Relaxed structures from a DFT study of C on N's site next to interstitial H in Si2N2O (Cmc21)

They can include metastable forms and reference structures, such as a clean host or a free molecule. Learned potentials proposed many of the starting structures, and made any amorphous part.

A periodic cell (CHN63O32Si64), relaxed in HSE06:
161
Lattice="-4.4433 -8.2584 -9.7141 4.4433 8.2584 -9.7141 13.33 2.7528 0" pbc="T T T"
N 1.949 -0.68 -17.753
N 6.397 2.074 -17.758
N 11.376 2.071 -17.764
O 8.888 1.143 -17.251
O 13.327 3.901 -17.239
Si 1.571 0.83 -16.999
Si 7.317 0.829 -17.003
Si 10.459 0.817 -17.014
Si 11.751 3.583 -17.015
N 2.527 -2.067 -15.323
N 1.968 0.691 -15.33
N 6.946 0.684 -15.329
N 10.841 0.663 -15.347
N 2.502 3.436 -15.321
N 6.406 3.436 -15.331
N 11.368 3.427 -15.347
O 0.039 -1.144 -14.963
O 8.88 -1.146 -14.823
O 4.46 1.611 -14.832
O 8.894 4.366 -14.806
Si 1.587 -0.821 -14.598
Si 7.311 -0.824 -14.572
Si 10.452 -0.835 -14.569
Si 2.892 1.93 -14.574
Si 6.028 1.93 -14.576
Si 11.8 1.91 -14.64
Si 7.321 4.681 -14.571
Si 10.47 4.674 -14.572
N 2.477 -3.428 -12.903
N 6.389 -3.425 -12.896
N 1.9 -0.676 -12.904
N 6.934 -0.673 -12.899
N 10.786 -0.728 -12.882
N 2.546 2.068 -12.898
N 6.392 2.077 -12.901
N 6.946 4.824 -12.899
N 10.836 4.817 -12.894
N 15.285 7.575 -12.897
C 11.632 1.971 -12.83
H 12.568 1.48 -12.517
O -0.016 -4.355 -12.38
O 4.425 -1.596 -12.392
O 8.889 1.173 -12.4
O 4.456 3.921 -12.372
O 8.885 6.653 -12.378
O 13.378 4.049 -12.31
Si -1.589 -4.698 -12.136
Si 1.56 -4.677 -12.145
Si 2.85 -1.918 -12.15
Si 6.001 -1.915 -12.147
Si 7.316 0.835 -12.146
Si 10.44 0.788 -12.113
Si 1.596 0.854 -12.136
Si 2.887 3.584 -12.142
Si 6.025 3.585 -12.141
Si 11.816 3.64 -12.102
Si 7.312 6.332 -12.14
Si 10.455 6.332 -12.141
N -1.955 -4.834 -10.461
N 1.941 -4.826 -10.474
N 6.93 -4.823 -10.473
N 2.476 -2.075 -10.478
N 6.377 -2.065 -10.475
N 1.979 0.669 -10.47
N 6.949 0.682 -10.472
N 2.498 3.426 -10.474
N 6.406 3.432 -10.471
N 6.934 6.184 -10.469
N 10.836 6.19 -10.468
N 11.381 8.941 -10.472
N 15.281 8.935 -10.475
N 10.807 0.666 -10.433
N 11.397 3.46 -10.434
O 4.434 -3.895 -9.962
O -0.011 -1.137 -9.961
O 4.441 7.115 -9.955
O 13.331 7.113 -9.957
O -0.001 -6.657 -9.95
O 8.878 -1.171 -9.939
O 4.456 1.612 -9.948
O 8.89 4.367 -9.942
Si -1.573 -6.34 -9.709
Si 1.572 -6.334 -9.715
Si 2.861 -3.58 -9.72
Si 6.007 -3.576 -9.722
Si 1.566 -0.828 -9.715
Si 7.308 -0.83 -9.714
Si 10.449 -0.846 -9.691
Si 2.882 1.922 -9.71
Si 6.029 1.927 -9.713
Si 11.741 1.929 -9.707
Si 7.316 4.68 -9.71
Si 10.46 4.69 -9.696
Si 6.014 7.428 -9.711
Si 11.759 7.433 -9.714
Si 14.905 7.424 -9.722
Si 16.197 10.183 -9.72
N 6.39 -3.428 -8.052
N 15.283 7.569 -8.052
N -1.949 -6.187 -8.039
N 2.491 -3.431 -8.048
N 1.943 -0.684 -8.043
N 6.927 -0.677 -8.043
N 10.832 -0.69 -8.024
N 2.497 2.068 -8.04
N 6.402 2.077 -8.041
N 11.378 2.072 -8.032
N 6.935 4.829 -8.039
N 10.834 4.832 -8.025
N 11.382 7.58 -8.042
O 0.003 -4.363 -7.521
O 4.44 -1.608 -7.519
O 8.887 1.138 -7.521
O 4.443 3.893 -7.52
O 13.33 3.899 -7.522
O 8.889 6.659 -7.538
Si -1.569 -4.682 -7.279
Si 1.577 -4.677 -7.287
Si 2.867 -1.926 -7.287
Si 6.014 -1.925 -7.286
Si 1.572 0.825 -7.285
Si 7.314 0.827 -7.284
Si 10.46 0.825 -7.278
Si 2.87 3.576 -7.283
Si 6.017 3.582 -7.284
Si 11.758 3.583 -7.28
Si 7.32 6.336 -7.287
Si 10.459 6.34 -7.28
N 2.491 -2.074 -5.615
N 6.402 -2.077 -5.615
N 1.951 0.674 -5.614
N 6.936 0.679 -5.612
N 10.836 0.682 -5.607
N 2.489 3.426 -5.611
N 6.395 3.435 -5.613
N 11.384 3.438 -5.608
N 10.825 6.193 -5.607
O -0.002 -1.146 -5.094
O 8.89 -1.145 -5.091
O 4.444 1.609 -5.101
O 8.889 4.346 -5.085
Si 1.571 -0.832 -4.856
Si 7.316 -0.829 -4.856
Si 10.463 -0.828 -4.854
Si 2.871 1.918 -4.856
Si 6.016 1.926 -4.858
Si 11.756 1.928 -4.854
Si 7.318 4.677 -4.856
Si 10.459 4.68 -4.854
N 1.944 -0.688 -3.183
N 6.932 -0.682 -3.185
N 2.502 2.051 -3.181
N 6.389 2.074 -3.185
N 11.375 2.076 -3.184
O 8.884 1.139 -2.672
O 13.328 3.897 -2.665
Si 1.57 0.818 -2.426
Si 7.311 0.827 -2.43
Si 10.458 0.826 -2.431
Si 11.753 3.585 -2.429
N 1.949 0.675 -0.754

A periodic cell (CHN63O32Si64), relaxed in DD-r2SCAN (31.1% exact exchange):
161
Lattice="-4.4162 -8.2106 -9.6588 4.4162 8.2106 -9.6588 13.2486 2.7369 0" pbc="T T T"
N 1.931 -0.678 -17.651
N 6.352 2.06 -17.656
N 11.31 2.056 -17.662
O 8.833 1.138 -17.156
O 13.245 3.88 -17.145
Si 1.559 0.825 -16.903
Si 7.272 0.825 -16.906
Si 10.393 0.813 -16.917
Si 11.679 3.562 -16.918
N 10.769 0.661 -15.258
N 11.303 3.408 -15.258
N 2.516 -2.053 -15.235
N 1.949 0.689 -15.241
N 6.907 0.682 -15.24
N 2.491 3.418 -15.232
N 6.36 3.418 -15.242
O 0.038 -1.141 -14.881
O 4.432 1.599 -14.751
O 8.824 -1.143 -14.742
O 8.839 4.338 -14.726
Si 11.729 1.897 -14.557
Si 1.575 -0.817 -14.515
Si 7.266 -0.821 -14.489
Si 10.386 -0.831 -14.486
Si 2.875 1.918 -14.491
Si 5.989 1.918 -14.493
Si 10.404 4.645 -14.489
Si 7.276 4.652 -14.488
N 2.465 -3.41 -12.828
N 6.344 -3.407 -12.821
N 1.882 -0.674 -12.829
N 6.896 -0.671 -12.824
N 10.713 -0.726 -12.807
C 11.564 1.958 -12.756
N 2.535 2.054 -12.823
N 6.347 2.063 -12.826
N 6.908 4.794 -12.824
N 10.764 4.787 -12.819
N 15.185 7.529 -12.822
H 12.494 1.467 -12.443
O -0.018 -4.327 -12.313
O 4.396 -1.584 -12.324
O 8.834 1.168 -12.332
O 4.427 3.901 -12.305
O 8.829 6.616 -12.312
O 13.295 4.028 -12.242
Si -1.579 -4.67 -12.067
Si 1.548 -4.649 -12.076
Si 2.831 -1.906 -12.081
Si 5.963 -1.903 -12.078
Si 7.271 0.831 -12.077
Si 1.585 0.85 -12.067
Si 2.869 3.564 -12.073
Si 5.986 3.565 -12.072
Si 7.267 6.296 -12.071
Si 10.39 6.296 -12.071
Si 10.374 0.784 -12.044
Si 11.744 3.619 -12.032
N -1.939 -4.804 -10.4
N 1.922 -4.796 -10.413
N 6.891 -4.794 -10.412
N 2.465 -2.062 -10.417
N 6.331 -2.051 -10.414
N 1.961 0.667 -10.408
N 6.911 0.68 -10.411
N 10.735 0.664 -10.372
N 2.486 3.407 -10.412
N 6.36 3.414 -10.41
N 11.331 3.441 -10.373
N 6.896 6.15 -10.408
N 10.763 6.156 -10.407
N 11.315 8.891 -10.41
N 15.181 8.885 -10.413
O -0.002 -6.621 -9.896
O 4.406 -3.875 -9.908
O 8.822 -1.167 -9.885
O -0.012 -1.133 -9.907
O 4.428 1.6 -9.895
O 8.834 4.339 -9.888
O 4.413 7.072 -9.902
O 13.248 7.069 -9.904
Si -1.564 -6.304 -9.654
Si 1.56 -6.298 -9.659
Si 2.843 -3.56 -9.665
Si 5.968 -3.557 -9.666
Si 1.554 -0.824 -9.659
Si 7.263 -0.827 -9.659
Si 2.865 1.909 -9.654
Si 5.99 1.915 -9.657
Si 11.668 1.917 -9.651
Si 7.271 4.652 -9.655
Si 5.975 7.384 -9.655
Si 11.687 7.389 -9.659
Si 14.812 7.38 -9.666
Si 16.098 10.123 -9.665
Si 10.383 -0.841 -9.636
Si 10.394 4.661 -9.641
N -1.933 -6.153 -7.991
N 2.479 -3.414 -8
N 6.344 -3.411 -8.005
N 1.925 -0.682 -7.995
N 6.889 -0.675 -7.996
N 10.76 -0.688 -7.977
N 2.486 2.053 -7.993
N 6.356 2.062 -7.993
N 11.312 2.058 -7.984
N 6.897 4.799 -7.992
N 10.761 4.802 -7.978
N 11.316 7.534 -7.994
N 15.183 7.523 -8.004
O 0.002 -4.336 -7.482
O 4.412 -1.597 -7.48
O 8.832 1.133 -7.482
O 4.415 3.873 -7.481
O 13.248 3.879 -7.483
O 8.834 6.622 -7.499
Si -1.559 -4.654 -7.237
Si 1.565 -4.65 -7.245
Si 2.849 -1.914 -7.245
Si 5.975 -1.913 -7.244
Si 1.561 0.821 -7.243
Si 7.269 0.823 -7.242
Si 10.394 0.82 -7.237
Si 2.852 3.556 -7.241
Si 5.979 3.562 -7.243
Si 11.685 3.563 -7.239
Si 7.275 6.3 -7.246
Si 10.393 6.304 -7.239
N 2.48 -2.061 -5.581
N 6.356 -2.064 -5.582
N 1.933 0.672 -5.58
N 6.898 0.677 -5.579
N 10.763 0.68 -5.573
N 2.477 3.408 -5.577
N 6.349 3.417 -5.579
N 11.319 3.42 -5.574
N 10.752 6.159 -5.573
O -0.004 -1.142 -5.069
O 8.834 -1.141 -5.066
O 4.416 1.597 -5.075
O 8.833 4.318 -5.059
Si 1.559 -0.828 -4.829
Si 7.271 -0.825 -4.829
Si 10.397 -0.824 -4.826
Si 2.853 1.906 -4.828
Si 5.977 1.914 -4.831
Si 11.684 1.916 -4.826
Si 7.273 4.649 -4.828
Si 10.393 4.652 -4.827
N 1.926 -0.687 -3.164
N 6.894 -0.68 -3.166
N 2.491 2.038 -3.161
N 6.343 2.06 -3.165
N 11.309 2.062 -3.164
O 8.829 1.135 -2.66
O 13.245 3.876 -2.654
Si 1.558 0.814 -2.412
Si 7.265 0.823 -2.416
Si 10.392 0.822 -2.417
Si 11.68 3.565 -2.415
N 1.931 0.673 -0.748
